scalar-relativistic CCSD(T) run on Sc–Cr pair (neutral atoms, isolated), lowest-energy electronic solution found, head-on encounter, energy as ECM (remark: not checked against measurements; less sure, as one determinant describes the pair poorly) finished: r_min(E = 1 eV) = 1.707 Å, r_min(E = 3 eV) = 1.551 Å
scalar-relativistic MP2 run on pair of neutral Au atoms in vacuum, lowest-energy electronic solution found, head-on encounter, energy as ECM (remark: not checked against measurements) finished: r_min(E = 1 eV) = 1.991 Å, r_min(E = 3 eV) = 1.913 Å, r_min(E = 10 eV) = 1.758 Å, r_min(E = 30 eV) = 1.555 Å, r_min(E = 100 eV) = 1.294 Å, r_min(E = 300 eV) = 1.042 Å
scalar-relativistic Hartree-Fock run on N–Cr pair (neutral atoms, isolated), lowest-energy electronic solution found, head-on encounter, energy as ECM (remark: not checked against measurements) finished: r_min(E = 3 eV) = 1.393 Å, r_min(E = 10 eV) = 1.132 Å, r_min(E = 30 eV) = 0.927 Å, r_min(E = 100 eV) = 0.720 Å, r_min(E = 300 eV) = 0.543 Å, r_min(E = 1000 eV) = 0.3508 Å
scalar-relativistic PBE0 run on an isolated pair of neutral In and W atoms, lowest electronic state found, head-on collision, by centre-of-mass energy (remark: not checked against measurements) finished: r_min(E = 300 eV) = 0.979 Å, r_min(E = 1000 eV) = 0.737 Å, r_min(E = 3000 eV) = 0.543 Å
scalar-relativistic CCSD(T) run on Li–Ge pair (neutral atoms, isolated), lowest-energy electronic solution found, head-on encounter, energy as ECM (remark: not checked against measurements) finished: r_min(E = 1 eV) = 1.652 Å, r_min(E = 3 eV) = 1.506 Å, r_min(E = 10 eV) = 1.201 Å, r_min(E = 30 eV) = 0.910 Å, r_min(E = 100 eV) = 0.654 Å, r_min(E = 300 eV) = 0.4502 Å
scalar-relativistic r²SCAN run on Cl–Pt pair (neutral atoms, isolated), lowest-energy electronic solution found, head-on encounter, energy as ECM (remark: not checked against measurements) finished: r_min(E = 300 eV) = 0.836 Å, r_min(E = 1000 eV) = 0.603 Å, r_min(E = 3000 eV) = 0.4253 Å
scalar-relativistic ωB97M-V run on an isolated pair of neutral N and Na atoms, lowest electronic state found, head-on collision, by centre-of-mass energy (remark: not checked against measurements) finished: r_min(E = 1000 eV) = 0.2771 Å, r_min(E = 3000 eV) = 0.1524 Å
scalar-relativistic LDA run on an isolated pair of neutral H and Co atoms, lowest electronic state found, head-on collision, by centre-of-mass energy (remark: not checked against measurements) finished: r_min(E = 1000 eV) = 0.1545 Å, r_min(E = 3000 eV) = 0.0766 Å
scalar-relativistic MP2 run on Mg–Cu pair (neutral atoms, isolated), lowest-energy electronic solution found, head-on encounter, energy as ECM (remark: not checked against measurements) finished: r_min(E = 1000 eV) = 0.4403 Å, r_min(E = 3000 eV) = 0.291 Å
scalar-relativistic ωB97M-V run on F–Mg pair (neutral atoms, isolated), lowest-energy electronic solution found, head-on encounter, energy as ECM (remark: not checked against measurements) finished: r_min(E = 1000 eV) = 0.3152 Å, r_min(E = 3000 eV) = 0.1839 Å
scalar-relativistic Hartree-Fock run on Fe–Y pair (neutral atoms, isolated), lowest-energy electronic solution found, head-on encounter, energy as ECM (remark: not checked against measurements) finished: r_min(E = 10 eV) = 1.616 Å, r_min(E = 30 eV) = 1.289 Å, r_min(E = 100 eV) = 1.012 Å, r_min(E = 300 eV) = 0.801 Å, r_min(E = 1000 eV) = 0.587 Å, r_min(E = 3000 eV) = 0.407 Å
scalar-relativistic PBE0 run on He–Cl pair (neutral atoms, isolated), lowest-energy electronic solution found, head-on encounter, energy as ECM (remark: not checked against measurements) finished: r_min(E = 1 eV) = 1.700 Å, r_min(E = 3 eV) = 1.395 Å, r_min(E = 10 eV) = 1.048 Å, r_min(E = 30 eV) = 0.760 Å, r_min(E = 100 eV) = 0.531 Å, r_min(E = 300 eV) = 0.3492 Å